Computed values

Within r2SCAN+rVV10, W17RuS36 (Amm2, no. 38) is found to have a shear elastic modulus of 41 GPa and a Young's modulus of elasticity of 99 GPa.
MgZn2Te2Se (P3m1) was studied in r2SCAN, where its shear elastic modulus equals 22 GPa and its Young's modulus of elasticity equals 57 GPa.